Q: What does CCSD(T)//ωB97X-D3(BJ) give for Br + B(CH3)3 → HBr + B(CH2)(CH3)2 (abstraction, gas phase) (remark: the same calculation in ωB97M-V missed its lab check on activation energies; the saddle lies below the separated products; its basis overbinds saddles with such heavy atoms, so the barrier is probably too low)?
A: The ΔH‡(298 K) relative to separated reactants on the doublet surface is 28.5 kJ/mol.